Computed values

## aqueous species Co(H₂PO₄)₃(H₂O)₃⁻, octahedral, quartet, ligand bound by 3 phosphoryl O, protonated at phosphoryl O ×6; ligand, in any protonation state: phosphate
B3LYP-D4/C-PCM with no outer waters results
highest harmonic frequency: 3829 1/cm

## neutral complex [MoO(C₃H₂O₄)(H₂O)₃] in water, distorted octahedral, singlet, ligand bound by 2 carboxyl O; ligand, in any protonation state: malonate
B3LYP-D4/C-PCM with no outer waters results
highest harmonic frequency: 3830 1/cm